First-principles data

1. Σ25 (430)[001] symmetric tilt grain boundary in fcc Cu: PBEsol + Landauer transport (remark: the same calculation in r2SCAN missed its lab check) specific resistance 0.0795 fΩ m², mean electron reflection probability 8.50 %, Landauer conductance per area 1.070 ×10¹⁵ S/m²